Computed values

gallium aluminum phosphide GaAlP2 (I-42d, tetragonal) | DFT (r2SCAN) | volume 20.4 Å³ per atom
zinc nickel oxide Zn2NiO4 (Imma, orthorhombic) | r2SCAN+U | volume 10.1 Å³ per atom
magnesium copper phosphide MgCuP (Pnma, orthorhombic) | DFT (r2SCAN) | volume 14.7 Å³ per atom
La2C (R-3m) | r2SCAN+rVV10 | volume 27.6 Å³ per atom
C17H15IN2O (C2, monoclinic) | r2SCAN+rVV10 | volume 10.2 Å³ per atom
SrPt0.5Cu1.5Sb2 (P4/nmm, tetragonal), random alloy | DFT (r2SCAN) (remark: The cell didn't keep the structure that is given, since the atoms of one kind of site moved 0.24 Å together, so its values are those of a distorted form) | volume 22.7 Å³ per atom
barium ytterbium rhenium oxide Ba2YbReO6 (Fm-3m, cubic) | DFT (r2SCAN) | volume 14.5 Å³ per atom
Sr2MnNbO6 (I4/m) | DFT (r2SCAN) | volume 12.5 Å³ per atom
Sr6MnInB6O18 (P-1, triclinic) | r2SCAN+U | volume 12.1 Å³ per atom
intermetallic BaSr3Ni (I4mm, tetragonal) | r2SCAN+rVV10 | volume 45.0 Å³ per atom
lead tin telluride PbSn3Te4 (Pm-3m, cubic) | r2SCAN+rVV10 | volume 32.4 Å³ per atom
Ce2SeCl2F2 (R-3m, rhombohedral) | r2SCAN+rVV10 | volume 22.0 Å³ per atom
Ti2Cu (I4/mmm) | DFT (r2SCAN) | volume 15.2 Å³ per atom
Ni0.667Zn2.333V2O8 (Cmce), random alloy | r2SCAN+U | volume 11.0 Å³ per atom
1T-Ta2CS2 (P-3m1) | r2SCAN+rVV10 | volume 16.0 Å³ per atom
Cu1.75In0.25O (Pn-3m, cubic), random alloy | DFT (r2SCAN) (remark: The cell didn't keep the structure that is given, since its atoms lie 0.33 Å (rms) from their sites and it was strained by 4%, so its values are those of a distorted form) | volume 13.8 Å³ per atom